Computed values

At the rev-vdW-DF2 level, N₂H₄* dissociation to 2 NH₂* on the Ir(211) surface covered with 9.1 NH per nm² (1.09 nm² cell) (remark: the barrier may be too high, as the path starts above the reactants' lowest state; the saddle has no imaginary mode on a rigid slab; the layer rearranges into a higher form than its reference, and a lower one may exist; the barrier may be too low, as DFT didn't follow the whole path) shows a TS bond distance of the cleaving N–N bond of 2.17 angstrom, a net Bader charge of the adsorbate at the transition state of -0.14 e and a ΔZPE‡ (forward) of -0.14 eV. According to r²SCAN, an O atom (bonded to 2 In and 1 Ga; 3.68 Å from the defect) at interstitial H (charge -1; as a hydroxyl; nearest metals In at 2.6 Å, Ga at 2.6 Å, In at 2.7 Å, Ga at 2.8 Å and In at 2.8 Å) in amorphous In-Ga-Zn oxide (In:Ga:Zn = 2:3:1) (remark: such values missed their lab check; a learned potential made the glass; metals trap two of the electrons, and in HSE06 such forms are almost never as stable as charge +1; includes a lasting rearrangement of the glass) has a ¹⁷O quadrupolar coupling constant C_Q of 5.47 MHz and a ηQ of 0.53. According to optB88-vdW//rev-vdW-DF2, an Al(CH₃)Cl adsorbate on Al-terminated Al₃Ta(110) bearing 9.3 C atoms nm⁻² (1.4 nm² cell) (remark: the same calculation in rev-vdW-DF2 missed its lab check on clean surfaces; the surface itself rearranges; the layer rearranges into a higher form than its reference, and a lower one may exist; an adsorbed state may be short-lived; the layer has a lower arrangement that the search missed; the search may have missed a lower arrangement of the layer; may include a further rebuilding of the surface) has a reaction energy to form it from solid aluminum and gaseous CH₄, HCl and H₂ of -2.67 eV. At the RPBE at r2SCAN's lattice level, a B self-interstitial (Bᵢ) in boron nitride in F-43m, no. 216 (charge +1, D2d symmetry, local vibrational mode: the highest of 2, mainly a stretch of B-B) shows a wave number within the harmonic approximation of 1690 cm⁻¹.